{"formula": "methylated a-SiO2 slab modeling SiOCH, bearing 2.8 Si-CH3 groups and 1.4 OH groups per nm²", "case": "1,2,4-triazole adsorbed, cell footprint 1.45 nm²", "xc": "rev-vdW-DF2//r²SCAN+rVV10", "remark": "not checked against measurements; one patch of a glass that a learned potential made; the slab may have a lower form", "molecular adsorption energy (negative if bound) [eV]": -0.95}
{"formula": "NH2/NH-terminated amorphous Si3N4 (4.3 NH2/nm², 4.3 NH/nm²)", "case": "Mo(CO)6 adsorbed on a full inhibitor layer of butyltrihydroxysilane (bound by Si(nBu)(OH)3 + NH2* → SiC4H11O3* + NH3; 3.4 per nm²), cell footprint 1.16 nm²", "xc": "optB88-vdW//r²SCAN+rVV10", "remark": "not checked against measurements; one patch of a glass that a learned potential made; the slab has a lower form", "molecular adsorption energy (negative if bound) [eV]": -0.69}
{"formula": "clean W(110) surface", "case": "tricarbonyl(trimethylenemethane)ruthenium adsorbed on a full inhibitor layer of 3-hexyne (bound by hexyne → C6H9* + ½ H2; 3.4 per nm²), cell footprint 1.48 nm²", "xc": "rev-vdW-DF2//r²SCAN+rVV10", "remark": "not checked against measurements", "molecular adsorption energy (negative if bound) [eV]": -0.41}
{"formula": "clean Ru(0001) surface", "case": "bis(ethylcyclopentadienyl)ruthenium adsorbed, cell footprint 1.01 nm²", "xc": "optB88-vdW//r²SCAN+rVV10", "remark": "not checked against measurements; crowded by its periodic images; the adsorbed molecule has a nearly broken bond", "molecular adsorption energy (negative if bound) [eV]": -2.18}
{"formula": "bare Mo(110)", "case": "bis(tert-butylimido)bis(dimethylamido)molybdenum adsorbed, 1.54 nm² cell", "xc": "RPBE//r²SCAN+rVV10", "remark": "not checked against measurements", "molecular adsorption energy (negative if bound) [eV]": -0.41}
{"formula": "amorphous HfO2 with 6.7 OH/nm²", "case": "bis(ethylcyclopentadienyl)ruthenium adsorbed on a full inhibitor layer of ethanol (bound by EtOH + OH* → C2H5O* + H2O; 5.9 per nm²), cell footprint 1.19 nm²", "xc": "ωB97M-V//r²SCAN+rVV10", "remark": "not checked against measurements; one patch of a glass that a learned potential made", "molecular adsorption energy (negative if bound) [eV]": -0.92}
{"formula": "clean TiN(100)", "case": "CF3COOH adsorbed, cell footprint 1.16 nm²", "xc": "optB88-vdW//r²SCAN+rVV10", "remark": "not checked against measurements", "molecular adsorption energy (negative if bound) [eV]": -1.49}
{"formula": "hydroxylated monoclinic ZrO2(-111), with 4.5 bridging OH per nm²", "case": "Mo(C6H6)2 adsorbed, 1.33 nm² cell", "xc": "optB88-vdW//r²SCAN+rVV10", "remark": "not checked against measurements; a structure isn't fully relaxed", "molecular adsorption energy (negative if bound) [eV]": -0.94}